Simulation summary

Within DD-PBE0 on HSE06 geometries, the (F<sub>O</sub>–H<sub>i</sub>) defect complex in m-zirconia (charge +1, spin 1/2, on the O site with 3 Zr at a mean 2.09 Å, about C1 symmetry, nucleus: Zr with 7 O at 2.05 to 2.25 Å, 3.34 Å from the atom with the most spin) (remark: hardly checked against measurements for such a metal; this charge is never the stable one; the orbital term is left out, and may be large; the isotropic part lacks core polarization) is found to have an anisotropic component (A∥ − A<sub>iso</sub>)/2 of the ⁹¹Zr hyperfine tensor of 1.00 MHz.